When NaPoSeS (space group P2/c) (2 + 2 superlattice) is calculated with HSE06 (remark: doubtful: it includes the strain energy of another functional's geometry), the formation energy is -0.51 eV per atom.
When Ca4CdSnPb (space group R3m) (1 + 1 superlattice) is calculated with MACE-MPA-0 (machine-learned potential), the volume is 31.9 Å³ per atom.
When MgAlY6C2 (space group P4/mmm) (1 + 1 superlattice) is calculated with r2SCAN, the density is 4.188 g/cm³, the mean distance to the nearest neighbour is 2.666 Å, the lattice constant a is 4.923 Å, the lattice constant c is 9.958 Å, the mean distance from Mg to its 12 nearest neighbours is 3.539 Å and the mean distance from Al to its 12 nearest neighbours is 3.450 Å.
We ran MACE-MPA-0 (machine-learned potential) on CuGeAsS (space group R3m) and found that its volume is 20.7 Å³ per atom.
When Mg2CrMoN4 (space group P-3m1) (2 + 2 superlattice) is calculated with PBEsol, the density of states within about 0.4 eV of the Fermi level is 0.089 states/eV per atom.
We ran vdW-DF2 on Mg5Y (space group Cmmm) (remark: doubtful: it includes the strain energy of another functional's geometry) and found that its formation energy is -0.05 eV per atom.
We ran PBEsol on Hf4Co2NiPd (space group Pmm2) (1 + 1 superlattice) and found that its formation energy is -0.51 eV per atom.
When Fe2CoGa (space group F-43m) is calculated with LDA, the magnetic moment is 1.21 μB per atom. When Fe2CoGa (L2_1, Fm-3m) is measured, the saturation moment per atom is 1.27 μB.
We ran r2SCAN on Ta3Nb3GaPt (space group R-3) (2 + 2 superlattice) and found that its formation energy is -0.33 eV per atom.
When AgAu (space group Pm-3m) (1 + 1 superlattice) is calculated with r2SCAN, the volume is 17.6 Å³ per atom.
When Mn2FeIr2CoAlGa (space group P-4m2) (2 + 2 superlattice) is calculated with r2SCAN, the density is 11.10 g/cm³, the mean distance from Ga to its 8 nearest neighbours is 2.585 Å and the mean distance from Al to its 8 nearest neighbours is 2.575 Å.
We ran r2SCAN+rVV10 on β-V2N (space group P-31m) and found that its formation energy is -1.14 eV per atom. Experimentally, it has a formation enthalpy of -264.5 kJ/mol (298 K).
We ran M08-HX on perovskite-type RbNbO3 (space group Amm2) and found that its calculated band gap is 7.16 eV.
When La2NiCuAs2 (space group P-6m2) is calculated with r2SCAN, the volume is 21.1 Å³ per atom.
We ran HSE06 on AlYAg2 (space group Fm-3m) (remark: doubtful: it includes the strain energy of another functional's geometry) and found that its formation energy is -0.37 eV per atom.
When TaNbCo8Cu2 (space group P-4m2) (1 + 1 superlattice) is calculated with r2SCAN, the density is 9.988 g/cm³, the mean distance to the nearest neighbour is 2.468 Å, the lattice constant a is 4.683 Å, the lattice constant c is 6.614 Å, the mean distance from Nb to its 16 nearest neighbours is 2.779 Å and the mean distance from Ta to its 16 nearest neighbours is 2.770 Å.
We ran r2SCAN on BaPbTi2O6 (space group P4mm) (2 + 2 superlattice) and found that its volume is 12.7 Å³ per atom.
We ran MACE-MPA-0 (machine-learned potential) on 2H-copper gallium oxide (space group P63/mmc) and found that its formation energy is -1.47 eV per atom.
We ran optB88-vdW on Li3AgH4Se2S2 (space group P2) (2 + 2 superlattice) (remark: doubtful) and found that its hole mass (harmonic mean over directions) is 0.882 m_e.
When Cs2SnGeI6 (space group Fm-3m) (1 + 1 superlattice) is calculated with PET-OMat-S (machine-learned potential), the bulk modulus is 17 GPa.
We ran HSE06 on Zr2CoNiGe2 (space group Pmc21) (1 + 1 superlattice) and found that its density of states within about 0.4 eV of the Fermi level is 0.407 states/eV per atom.
When CrC (space group P63/mmc) is calculated with PBEsol, the reflectance at 589 nm is 54.20 %, the refractive index at 589 nm is 3.456, the refractive index at 193 nm is 2.151 and the extinction coefficient at 193 nm is 2.757.
When Ti6O (space group P-31m) is calculated with HSE06, the calculated band gap is 0.00 eV.
We ran LDA on Ti2Co2SiGe (space group P21/m) (2 + 2 superlattice) and found that its density of states within about 0.4 eV of the Fermi level is 0.776 states/eV per atom.
When a 2D sheet of InSb2Te4 is calculated with LDA, the work function is 4.64 eV.
When ZrSeS (space group P2/m) is calculated with vdW-DF3-opt1, the formation energy is -1.55 eV per atom.
When Cs3CuAgI (space group Pmma) (2 + 2 superlattice) is calculated with PBEsol, the volume is 41.6 Å³ per atom.
We ran WC on Zr3N (space group R-3c) and found that its density of states within about 0.4 eV of the Fermi level is 0.807 states/eV per atom.
We ran r2SCAN on NiAuCuIn (space group P42/mmc) and found that its formation energy is -0.08 eV per atom.
We ran RPA@r2SCAN on CdHfPd2 (space group Fm-3m) and found that its formation energy is -0.62 eV per atom.
When Sc2AsBi (space group R-3m) is calculated with LDA, the calculated band gap is 0.00 eV.
When CuAgCd10 (space group P4/mmm) (2 + 2 superlattice) is calculated with r2SCAN, the calculated band gap is 0.00 eV.